In/1T-SnS2 monolayer (single adatom) was studied in transition-state theory on rev-vdW-DF2 with r2SCAN+rVV10's prefactor (remark: the same calculation in r2SCAN+rVV10 missed its lab check on barriers), where its surface-diffusion hop rate per path, lowest-barrier direction, 25 °C equals 1.1e+10 s⁻¹ and its surface-diffusion hop rate per path, lowest-barrier direction, 100 °C equals 2.9e+10 s⁻¹.
a lone O ad-atom on Os(0001) was studied in transition-state theory on RPBE with r2SCAN+rVV10's prefactor (remark: the same calculation in r2SCAN+rVV10 missed its lab check on barriers), where its surface-diffusion hop rate per path, lowest-barrier direction, 25 °C equals 77 s⁻¹, its surface-diffusion hop rate per path, lowest-barrier direction, 100 °C equals 13000 s⁻¹, its surface-diffusion hop rate per path, lowest-barrier direction, 250 °C equals 4.9e+06 s⁻¹ and its surface-diffusion hop rate per path, lowest-barrier direction, 400 °C equals 1.3e+08 s⁻¹.
a lone Y ad-atom on Cu(111) was studied in transition-state theory on r2SCAN+rVV10 (remark: this method missed its lab check on barriers; only a scale, as the barrier is under 3 kT), where its surface-diffusion hop rate per path, lowest-barrier direction, 25 °C equals 7.3e+11 s⁻¹, its surface-diffusion hop rate per path, lowest-barrier direction, 100 °C equals 8.3e+11 s⁻¹, its surface-diffusion hop rate per path, lowest-barrier direction, 250 °C equals 9.7e+11 s⁻¹ and its surface-diffusion hop rate per path, lowest-barrier direction, 400 °C equals 1.1e+12 s⁻¹.
Within transition-state theory on PBEsol with r2SCAN+rVV10's prefactor, F/1T-HfS2 monolayer (single adatom) (remark: the same calculation in r2SCAN+rVV10 missed its lab check on barriers) is found to have a surface-diffusion hop rate per path, lowest-barrier direction, 25 °C of 0.13 s⁻¹, a surface-diffusion hop rate per path, lowest-barrier direction, 100 °C of 68 s⁻¹, a surface-diffusion hop rate per path, lowest-barrier direction, 250 °C of 87000 s⁻¹ and a surface-diffusion hop rate per path, lowest-barrier direction, 400 °C of 4.6e+06 s⁻¹.
a single Cu adatom on Ta(110) with Ge in a quarter of its top layer was studied in transition-state theory on RPBE with r2SCAN+rVV10's prefactor (remark: not checked against measurements; the adatom is metastable, as it's lower once it enters or rearranges the surface; the clean slab's structure differs between functionals; the added element's arrangement is assumed), where its surface-diffusion hop rate per path, lowest-barrier direction, 25 °C equals 2.4e+06 s⁻¹, its surface-diffusion hop rate per path, lowest-barrier direction, 100 °C equals 4.3e+07 s⁻¹, its surface-diffusion hop rate per path, lowest-barrier direction, 250 °C equals 1.1e+09 s⁻¹ and its surface-diffusion hop rate per path, lowest-barrier direction, 400 °C equals 6.8e+09 s⁻¹.
Within transition-state theory on RPBE with r2SCAN+rVV10's prefactor, a lone Ag adatom on 3% biaxially compressed W(110) (remark: not checked against measurements) is found to have a surface-diffusion hop rate per path, lowest-barrier direction, 25 °C of 1.6e+09 s⁻¹, a surface-diffusion hop rate per path, lowest-barrier direction, 100 °C of 5.5e+09 s⁻¹ and a surface-diffusion hop rate per path, lowest-barrier direction, 250 °C of 2.2e+10 s⁻¹.
a single Ge adatom on bare CoSi2(111), ending in a Si-Co-Si trilayer was studied in transition-state theory on rev-vdW-DF2 with r2SCAN+rVV10's prefactor (remark: the same calculation in r2SCAN+rVV10 missed its lab check on barriers), where its surface-diffusion hop rate per path, lowest-barrier direction, 25 °C equals 240 s⁻¹, its surface-diffusion hop rate per path, lowest-barrier direction, 100 °C equals 25000 s⁻¹, its surface-diffusion hop rate per path, lowest-barrier direction, 250 °C equals 4.9e+06 s⁻¹ and its surface-diffusion hop rate per path, lowest-barrier direction, 400 °C equals 9.1e+07 s⁻¹.
Within transition-state theory on rev-vdW-DF2 with r2SCAN+rVV10's prefactor, an isolated Zn atom adsorbed on the clean α-Al2O3(0001) surface (remark: the same calculation in r2SCAN+rVV10 missed its lab check on barriers) is found to have a surface-diffusion hop rate per path, lowest-barrier direction, 25 °C of 3.2e+10 s⁻¹ and a surface-diffusion hop rate per path, lowest-barrier direction, 100 °C of 8.1e+10 s⁻¹.
Within transition-state theory on r2SCAN+rVV10 with RPBE's prefactor, a lone Sb ad-atom on Ni(111) (remark: this method missed its lab check on barriers) is found to have a surface-diffusion hop rate per path, lowest-barrier direction, 25 °C of 4.7e+10 s⁻¹.
a lone Ag ad-atom on Hf(0001) was studied in transition-state theory on r2SCAN+rVV10 with PBEsol's prefactor (remark: this method missed its lab check on barriers; the slab's magnetism may be an artefact; only a scale, as the barrier is under 3 kT), where its surface-diffusion hop rate per path, lowest-barrier direction, 250 °C equals 1.2e+11 s⁻¹ and its surface-diffusion hop rate per path, lowest-barrier direction, 400 °C equals 2e+11 s⁻¹.
a single Na atom adsorbed on monolayer MoTe2 was studied in transition-state theory on PBEsol with r2SCAN+rVV10's prefactor (remark: the same calculation in r2SCAN+rVV10 missed its lab check on barriers; only a scale, as the barrier is under 3 kT), where its surface-diffusion hop rate per path, lowest-barrier direction, 100 °C equals 1.6e+11 s⁻¹, its surface-diffusion hop rate per path, lowest-barrier direction, 250 °C equals 3.2e+11 s⁻¹ and its surface-diffusion hop rate per path, lowest-barrier direction, 400 °C equals 4.7e+11 s⁻¹.
Within transition-state theory on PBEsol, a single Cu atom adsorbed on a pseudomorphic Mo bilayer on Ru(0001) (remark: not checked against measurements; the search for paths was incomplete; a lower route may have been missed; the adatom is partly embedded, or the surface buckles under it; probably depends on the cell's size; the added element's arrangement is assumed; the prefactor is assumed, and may be tenfold off) is found to have a surface-diffusion hop rate per path, lowest-barrier direction, 25 °C of 29000 s⁻¹, a surface-diffusion hop rate per path, lowest-barrier direction, 100 °C of 1.7e+06 s⁻¹, a surface-diffusion hop rate per path, lowest-barrier direction, 250 °C of 1.9e+08 s⁻¹ and a surface-diffusion hop rate per path, lowest-barrier direction, 400 °C of 2.9e+09 s⁻¹.